Ta$_2$Ni$_3$Si in P6$_3$/mmc, No. 194 by DFT (r2SCAN) => width of the photon-energy range with hyperbolic dispersion 0.00 eV, average interband dielectric loss factor ε″ over the 800–2500 nm band 42
Y$_2$Ag$_3$In in Fmmm, No. 69 by DFT (r2SCAN) => width of the photon-energy range with hyperbolic dispersion 0.00 eV, average interband dielectric loss factor ε″ over the 800–2500 nm band 36
Sr$_3$Mg$_9$Ag$_2$ in Immm, No. 71 by DFT (r2SCAN) => width of the photon-energy range with hyperbolic dispersion 0.00 eV, average interband dielectric loss factor ε″ over the 800–2500 nm band 42
Ca3Pd4Sb2 in C2/m by DFT (r2SCAN) => width of the photon-energy range with hyperbolic dispersion 0.20 eV, average interband dielectric loss factor ε″ over the 800–2500 nm band 25
Sr3Au2Sn in P4/mmm by DFT (r2SCAN) => width of the photon-energy range with hyperbolic dispersion 0.00 eV, average interband dielectric loss factor ε″ over the 800–2500 nm band 18
Ca$_2$PtCu$_3$Sn$_4$ in P$\bar{4}$m2, No. 115 by DFT (r2SCAN) => width of the photon-energy range with hyperbolic dispersion 0.00 eV, average interband dielectric loss factor ε″ over the 800–2500 nm band 34
La2Mg6In3 in P-62m by DFT (r2SCAN) => width of the photon-energy range with hyperbolic dispersion 0.00 eV, average interband dielectric loss factor ε″ over the 800–2500 nm band 37
PdPt$_2$Ge$_4$ in C2/m, No. 12 by DFT (r2SCAN) => width of the photon-energy range with hyperbolic dispersion 0.00 eV, average interband dielectric loss factor ε″ over the 800–2500 nm band 38
BaAg$_4$In$_2$ in I4/mcm, No. 140 by DFT (r2SCAN) => width of the photon-energy range with hyperbolic dispersion 0.00 eV, average interband dielectric loss factor ε″ over the 800–2500 nm band 23
Ti$_2$Pt$_2$In in P4$_2$/mnm, No. 136 by DFT (r2SCAN) => width of the photon-energy range with hyperbolic dispersion 0.00 eV, average interband dielectric loss factor ε″ over the 800–2500 nm band 44
TaNb$_2$Au in P4mm, No. 99 by DFT (r2SCAN) => width of the photon-energy range with hyperbolic dispersion 0.00 eV, average interband dielectric loss factor ε″ over the 800–2500 nm band 48
BaPd$_4$Ge$_4$ in I4/m, No. 87 by DFT (r2SCAN) => width of the photon-energy range with hyperbolic dispersion 0.00 eV, average interband dielectric loss factor ε″ over the 800–2500 nm band 35